First-principles data

[DFT (LDA)] CuNi₄Al₅ [P4/mmm, no. 123]: energy of formation = -0.62 eV per atom
[DFT-r2SCAN] rock salt ScN [Fm3̄m, no. 225]: lattice constant a = 4.510 Å, density = 4.270 g/cm³, mean distance to the nearest neighbour = 2.255 Å, mean distance from N to its 6 nearest neighbours = 2.255 Å [experimental value: a = 4.502 Å (rocksalt), density 4.21 g/cm³ (cubic, theoretical density)]
[DFT (LDA)] Na₂GeBrCl₃ [Amm2, no. 38]: hole mass (harmonic mean over directions) = 1.267 m_e, shear modulus (Hill average) = 11.80 GPa, Young's modulus (Hill average) = 30.49 GPa, highest zone-centre vibration of the computed cell = 240.4 cm⁻¹, Poisson's ratio (Hill average) = 0.292, longitudinal speed of sound in a polycrystal = 3.605 km/s
[DFT (LDA)] BeO [P42/mnm], +3% uniaxial strain along [100]: static permittivity = 6.8 [experimental value: unstrained BeO (P63mc): static permittivity 6.9 (ceramic, at 1 MHz)]
[DFT-r2SCAN] YSc₂InN₄ [I4/mmm, no. 139], uniaxial strain ∥ [110]: +1%: calculated smallest direct gap = 1.052 eV
[DFT-PBEsol] Ba4SeTe3 [Cmmm]: bulk modulus = 34 GPa
[DFT (LDA)] Sc₆InAgZn₄ [I4/mmm, no. 139]: density of states within about 0.4 eV of the Fermi level = 0.891 states/eV per atom
[MACE-MPA-0 (machine-learned potential)] Sc₂HfCu [P4/mmm, no. 123], +1% strain along [001], no Poisson relaxation: energy relative to the unstrained cell = 0.572 meV/atom, uniaxial stress, positive in tension = 0.907 GPa
[Stillinger-Weber (force field)] ordered ZnSe₀.₈Te₀.₂ [I4̄m2, no. 119], -2% equibiaxial strain in (100) (remark: without LO-TO splitting): top optical phonon = 340 cm⁻¹
[DFT-r2SCAN] Ba3Sc4O9 [R-3m]: hole mass (harmonic mean over directions) = 1.248 m_e
[DFT-PBEsol] Ba₂Ca₂As₂O [I4/mmm, no. 139]: elastic Debye temperature = 292.7 K
[DFT-PBEsol] Li₂TeF₆ [P3̄1m, no. 162]: elastic Debye temperature = 404.9 K